{"compound": "interstitial O near the SiO₂/4H-SiC interfaces on both polar faces (model 3)", "system": "depth 4.6 Å into 4H-SiC measured from interface 1, the (0001) Si face of 4H-SiC facing SiO₂, 1 C and 1 Si bonding partners at charge 0, 3 Si at charge -2", "method": "TASK", "remark": "one site in one model; a metastable level in HSE06; the same calculation in HSE06 missed its lab check", "E(-1/-2) − EV in terms of the 4H-SiC valence band edge [eV]": 1.70}
{"compound": "reaction Ni(acac)2(g) + CH3CH2OH(g) → Ni(s) + 2 Hacac(g) + CH2CHOH(g)", "system": "Hacac: acetylacetone (enol), acac: acetylacetonate", "method": "r2SCAN+rVV10//rev-vdW-DF2", "remark": "this method missed its lab check, putting depositions too far uphill", "electronic reaction energy ΔEr [eV]": 1.07, "ΔG_rxn (200 °C, each gas at 1 bar) [eV]": 0.05, "ΔG_rxn (300 °C, each gas at 1 bar) [eV]": -0.13, "ΔG_rxn (400 °C, each gas at 1 bar) [eV]": -0.31}
{"compound": "bare rutile SnO₂(110) slab", "system": "etch step *SnF + HF(g) → *SnF-F + H (on 1 O) (HF splitting its H-F bond; once the site has reacted with 1 HF), A_cell = 1.29 nm²", "method": "r2SCAN+rVV10", "remark": "sensitive to the slab's thickness", "Sn-F distance at the transition state (a bond that the reaction forms) [Å]": 2.62, "scissile F–H bond length in the transition structure [angstrom]": 1.01}
{"compound": "amorphous Ga-Zn-O with Ga:Zn = 1:5", "system": "Zn atom (neighbours O at 1.88, 1.89 and 1.93 Å; nearest metal Zn at 2.64 Å; 2.19 Å from the defect) at an O vacancy (charge +2; the missing O was bonded to 1 Ga and 2 Zn; nearest metals Zn at 2.2 Å, Zn at 2.3 Å, Ga at 2.7 Å, Ga at 3.1 Å and Zn at 3.3 Å)", "method": "DFT-r2SCAN", "remark": "not checked against measurements; a learned potential made the glass; includes a lasting rearrangement of the glass; without the cell's charged background, about 0.2 eV higher per unit of positive charge; with the core hole its sign may differ", "ΔEB(Zn 1s, initial state) with respect to the pristine-film Zn average [eV]": 1.03, "initial-state Zn 1s core-level shift (CLS) from the same atom's binding energy in the pristine structure [eV]": 1.21}